When α-quartz BeF$_2$ (P3$_1$21) is calculated with PBE, the energy of formation is -3.2 eV/atom. As measured, BeF2 (P3121) has a formation enthalpy of -1026.8 kJ/mol (quartz type, 298 K).